DFT results

The band of the Si-O stretch of OH bonded to Si (mixed with the bend of OH bonded to Si; motion of the slab's own bonds; 6 modes per cell) at the reacting site before the step O-H* + SiMe3(NEt2) → O-SiMe2(NEt2)* + CH4 on α-cristobalite SiO2(101) with a single-silanol density of 4.9 nm⁻² (in-plane cell area of 1.6 nm²) was studied in rev-vdW-DF2 (remark: such values missed their lab check in r2SCAN+rVV10), where its harmonic vibrational frequency (intensity-weighted average) equals 895 1/cm.